Within rVV10, ordered HfS1.75Te0.25 in Pm, no. 6 is found to have a bulk modulus of 36 GPa.
Ba3Al2MoO9 in P-3m1, no. 164 was studied in B3LYP+SOC, where its average volume per atom equals 12.7 Å3/atom.
V4Fe3W in Im-3m, no. 229 was studied in PET-OMat-S (machine-learned potential), where its bulk modulus equals 204 GPa.
Mg2PI in R3m was studied in PET-OMAD-S (machine-learned potential), where its frequency of the lowest Γ-point optical mode (negative values denote imaginary frequencies) equals 38.05 cm^-1.
PbCd3TeSSe2 in Cm, no. 8 was studied in MACE-MPA-0 (machine-learned potential), where its average volume per atom equals 32.3 Å3/atom.
Within HSE, Ba2SrTiSn2O9 in P-3m1 is found to have a ΔEf of -2.58 eV per atom.
Within r²SCAN, CaPd2As2 in I4/mmm, no. 139 is found to have a DOS near EF (about ±0.2 eV) of 0.363 states/eV per atom.
Within WC, Y2AsN in P4/mmm (at 10 GPa) (remark: without LO-TO splitting) is found to have a top zone-centre optical mode of 331 cm^-1.
Ge2Si2C in R3m, no. 160 (+2.4% biaxial strain in the (0001) plane) was studied in GGA-PBEsol, where its average volume per atom equals 17.3 Å3/atom.
TaNb3CN3 in P3m1, no. 156 was studied in SevenNet-0 (machine-learned potential), where its Hill shear modulus equals 25.69 GPa, its Hill Young's modulus EH equals 74.16 GPa, its C11 equals 251.7 GPa, its C12 equals 179.5 GPa, its C13 equals 202.9 GPa and its C33 equals 333.6 GPa.
AuZn5 in P-62m, no. 189 (-1.5% biaxial strain in the (0001) plane, other dimensions held) was studied in PBEsol+SOC, where its calculated band gap equals 0.00 eV.
MoZnAl2 in I-4m2 was studied in LAK, where its ΔEf equals -0.31 eV per atom.